First-principles data

With B3LYP-D4/C-PCM with no outer waters, we obtain for aqueous [Pb(C3H2O4)2(H2O)]²⁻ (distorted seesaw, singlet, ligand bound by 3 carboxyl O; ligand, in any protonation state: malonate) a length of the shortest bond between Pb and a carboxyl O of the ligand of 2.379 Å, a longest Pb–O coordination bond length to a carboxyl donor atom of 2.444 Å and a length of the Pb–O(aqua) bond of 2.690 Å.